First-principles data

[an optimally tuned hybrid with spin-orbit coupling] GaSiTe (space group R-3m): computed band gap = 1.0 eV